First-principles data

Formula & Space group & Theory & Remark & Result \\
\hline
AgNi$_{2}$IO$_{6}$ & R3 & HSE06 & - & calculated direct gap E$_{g}$^dir 2.04 eV; calculated E$_{g}$^SOC 1.90 eV \\
K$_{3}$Cu$_{2}$PdF$_{9}$ & P4/mmm & HSE06 & - & calculated direct gap E$_{g}$^dir 3.26 eV \\
RuSb$_{4}$ & C2/c & HSE06 & - & calculated direct gap E$_{g}$^dir 0.75 eV; calculated E$_{g}$^SOC 0.31 eV; calculated direct gap E$_{g}$,dir with spin-orbit coupling included 0.72 eV \\
C$_{24}$H$_{16}$Cu$_{4}$N$_{30}$ & P$\bar{1}$ & HSE06 & - & calculated direct gap E$_{g}$^dir 2.05 eV \\
CuZnRhF$_{6}$ & P4$_{2}$nm & HSE06 & - & calculated direct gap E$_{g}$^dir 1.36 eV; calculated E$_{g}$^SOC 1.27 eV \\
PuVO$_{5}$ & C2/c & r2SCAN & - & calculated direct gap E$_{g}$^dir 1.08 eV; calculated E$_{g}$^SOC 0.88 eV \\
BiB$_{3}$S$_{6}$ & P1 & HSE06 & - & calculated direct gap E$_{g}$^dir 2.02 eV; calculated E$_{g}$^SOC 1.37 eV; calculated direct gap E$_{g}$,dir with spin-orbit coupling included 1.66 eV \\
YbYS$_{3}$ & Cmcm & HSE06 & - & calculated direct gap E$_{g}$^dir 1.69 eV \\
ordered Ge$_{0.75}$Si$_{0.25}$ & P$\bar{4}$m2 & GW (G0W0@r²SCAN) & - & calculated direct gap E$_{g}$^dir 1.28 eV; quasi-particle pole strength at the valence band top 0.78; quasiparticle weight at the conduction band minimum 0.79; calculated E$_{g}$^SOC 0.96 eV; calculated direct gap E$_{g}$,dir with spin-orbit coupling included 1.20 eV \\
NiIr2F9 & P321 & HSE06 & - & calculated direct gap E$_{g}$^dir 0.45 eV \\
YAgW$_{2}$O$_{8}$ & C2/m & GW (G0W0@r²SCAN) & - & calculated direct gap E$_{g}$^dir 4.98 eV; quasi-particle pole strength at the valence band top 0.76; quasiparticle weight at the conduction band minimum 0.81; calculated E$_{g}$^SOC 4.78 eV; calculated direct gap E$_{g}$,dir with spin-orbit coupling included 4.89 eV \\
Ho$_{4}$B$_{6}$O$_{15}$ & C2/c & HSE06 & 4f levels left out & calculated direct gap E$_{g}$^dir 7.44 eV \\
Rb4I2BrCl & P2/m & HSE06 & - & calculated direct gap E$_{g}$^dir 4.85 eV; calculated E$_{g}$^SOC 4.53 eV; calculated direct gap E$_{g}$,dir with spin-orbit coupling included 4.53 eV \\
CsN$_{2}$F & C2/m & r²SCAN+rVV10 & - & calculated direct gap E$_{g}$^dir 3.60 eV \\
LiBaCeCl$_{6}$ & P$\bar{3}$1c & HSE06 & - & calculated direct gap E$_{g}$^dir 4.83 eV \\
CaGeSiO$_{5}$ & C2/c & r2SCAN & - & calculated direct gap E$_{g}$^dir 4.68 eV \\